DFT-r2SCAN gives V2Au3 in P4/nmm (remark: doubtful: the cells may be in different spin or electronic states, so their differences needn't come from the stated change) a magnetic moment per atom of 0.62 μB/atom. HSE03 predicts that the (100) facet of Cs2IrFCl5 in I4mm (film 14.2 angstroms in thickness) has a magnetic moment per atom of 0.11 μB/atom. WC gives ErPd2Sn in Fm-3m a magnetic moment per atom of 0.64 μB/atom. DFT-PBEsol predicts that the (10-11) facet of U2PN2 in P-3m1 (film 5.8 angstroms in thickness) has a magnetic moment per atom of 0.56 μB/atom. DFT-r2SCAN predicts that Ho2SbO2 in I4/mmm has a magnetic moment per atom of 1.56 μB/atom. SCAN+rVV10 gives Ta5VPt2 in P-4m2 a magnetic moment per atom of 0.10 μB/atom. r2SCAN+rVV10 gives CoGeO3 (cobalt metagermanate) in C2/c a magnetic moment per atom of 0.60 μB/atom. BEEF-vdW predicts that the (110) facet of Rb2NaRuF6 in Fm-3m (film 12.0 angstroms in thickness) has a magnetic moment per atom of 0.10 μB/atom.